First-principles data

Q: What does rev-vdW-DF2 give for SiH3CH3 adsorbed on the CH3-precovered Si-terminated NiSi2(111) surface (5.2 CH3/nm²) (slab area 1.15 × 10⁻¹⁴ cm² per cell)?
A: The adsorbate C–H bond length is 1.10 Å, the adsorbate C–Si bond length is 1.88 Å and the d_max(Si-H) within the adsorbate is 1.50 Å.

Q: What does r²SCAN+rVV10 give for Mg ad-cluster of 2 atoms on Mo(110) (lowest-energy structure lying parallel to the surface)?
A: The shortest Mg-Mg distance in the cluster is 3.26 Å, the shortest distance to a surface Mo atom is 2.76 Å, the net atomic charge summed over the cluster, Bader method is 2.16 e, the ms of the cluster (Hirshfeld, net) is 0.0 μB and the E_adh (vs. isolated cluster at its as-adsorbed geometry, positive if bound) is 4.59 eV.

Q: What does HSE06-D3(BJ)//r²SCAN+rVV10 give for a neutral N atom on Si's site in clean Si(001)-(2×1) under +3.0% biaxial strain (slab model with a 2.51 nm² lateral cell) (remark: r2SCAN+rVV10 missed its lab check; a bare dimer is flat rather than buckled in some state; a structure isn't fully relaxed; includes a rearrangement of the surface; its electronic state is in doubt; on this stretched face a flat dimer may be lower)?
A: The layer-9-to-top-layer segregation energy, negative values favour segregation is -2.31 eV, the fourth-layer segregation energy between the dimer rows, referenced to the ninth layer, negative if favourable is 0.19 eV and the segregation energy from the ninth to the fourth atomic layer (under a dimer row), negative if favourable is -1.61 eV.

Task: estimate the r²SCAN+rVV10 on rev-vdW-DF2 geometries result for an ordered monolayer of the thiol C10H5F17S (R-SH → RS* + H*, R = 1H,1H,2H,2H-perfluorodecyl, H* on a surface anion) on clean (10-10) facet of AlN (remark: this kind of calculation missed its lab check; at one density or more, a packing with broken molecules is lower, so the layer may not last).
Answer: most favourable monolayer density in terms of energy per molecule (of 2.16, 2.59 and 3.24) 2.16 molecules/nm²

Task: estimate the r²SCAN result for a silicon–iron defect pair (Si_Ga–Fe_Ga) in GaN (gallium nitride) (charge 0, C1 symmetry, local vibrational mode: the 5th highest of 8, mostly of atoms other than the defect's Si, in a phonon gap) (remark: its lab check passed, but had no case like this).
Answer: harmonic vibrational wavenumber 478 cm-1, harmonic wavenumber for ²⁸Si → ³⁰Si isotopic substitution at the Si atom of the defect 477 cm-1 and mode wavenumber in the harmonic approximation (one N 1.74 Å from the defect's Si labelled as ¹⁵N rather than ¹⁴N) 469 cm-1

Q: What does harmonic transition-state theory on optB88-vdW//rev-vdW-DF2 give for ring opening of adsorbed cyclo[CCHCHCHCH] to adsorbed CHCHCHCHC on Si-terminated Mo5Si3(110) (remark: the same calculation in rev-vdW-DF2 missed its lab check on barriers)?
A: The log10 of the forward rate coefficient in s⁻¹ at 200 °C is 2.1, the log10 of the forward rate coefficient in s⁻¹ at 300 °C is 4.0, the log10 of the forward rate coefficient in s⁻¹ at 400 °C is 5.3 and the log10 kr (s⁻¹) for the reverse reaction at 300 °C is 4.3.

Task: estimate the r²SCAN+rVV10 on rescaled r²SCAN geometries result for chlorine at an interstitial site in V2AlC (vanadium aluminum carbide) [P6_3/mmc] (Cl absorbed from Cl2 gas into its preferred site, coordinated to 3 Al and 2 V) (remark: not checked against measurements).
Answer: dissolution energy neglecting zero-point vibrations 3.08 eV and solution energy E_sol with r²SCAN ZPE 3.12 eV

Q: What does HSE06-D3(BJ)//r²SCAN+rVV10 with a ωB97M-V cluster correction give for the reaction Cl(g) + H* → HCl(g) (abstraction by a radical) at a surface Si atom on Si(111) with hydrogen termination (simulation box cross-sectional area: 1.15 nm2) (remark: not checked against measurements; other bonds change too)?
A: The reaction energy from separated reactants to separated products is -1.00 eV, the net energy change for adsorption plus surface reaction, starting from separated reactants and excluding product desorption is -1.14 eV and the E_des of the gas-phase product is 0.14 eV.

Q: What does HSE06 give for vanadium (V, which isn't a vacancy) on La's site in hexagonal La2O3 [P-3m1] (charge +1, spin 1/2, about Cs symmetry)?
A: The total net spin on lanthanum atoms is 0.01 electrons, the total net spin on oxygen atoms is 0.05 electrons and the total net spin on vanadium atoms is 0.94 electrons.

Task: estimate the DD-PBE0 on HSE06 geometries result for La on Hf's site next to Zr on Hf's site in monoclinic HfO2 [P21/c] (charge +2, spin 3/2, about C1 symmetry, nucleus: La with 7 O at 2.34 to 2.42 Å, part of the defect, 4.31 Å from the atom with the most spin) (remark: the isotropic part lacks core polarization).
Answer: ¹³⁹La isotropic hyperfine coupling constant 67.1 MHz and ¹³⁹La dipolar hyperfine term A_dip (A∥ = A_iso + 2A_dip) -10.2 MHz

Q: What does HSE06 ΔSCF on r²SCAN+rVV10 geometries give for a surface Zn atom (bonded to 4 O; 1.3 Å below the adsorbate-free surface's top heavy atom; Zn-O 1.95 to 2.11 Å; one of 2 alike) beside the adsorbed product of the step O-H* + O-GaMe2* → (O)2GaMe* + CH4 (earlier: GaMe3 binds at O-H and loses Me as CH4) on hydroxylated w-ZnO(0001) with a bridging OH coverage of 5.6 nm⁻² (adsorption density 0.92 nm⁻²) (remark: its lab check passed, but had no case like this; the slab has an unscreened polarization field; the slab's own field lowers the top's lines by roughly 0.2 eV against the substrate's; the product may have lower forms)?
A: The zinc 2p3/2 core-electron binding energy shift (ΔCEBE) from the same level in the substrate is 0.67 eV.

Task: estimate the rev-vdW-DF2 result for the band of the antisymmetric Si-O stretch of O bonded to two Si (one mode per cell) at the reacting site before the step Si-O-H* + HfCl4 → Si-O-HfCl3* + HCl (earlier: SiCl4 binds at O-H and loses Cl as HCl, then H2O replaces the grafted group's Cl with OH, releasing HCl (three times)) on α-cristobalite SiO2(101) with a single-silanol density of 4.9 nm⁻² (computational cell 1.6 nm² in area) (remark: such values missed their lab check in r2SCAN+rVV10).
Answer: ω_harm 1154 cm-1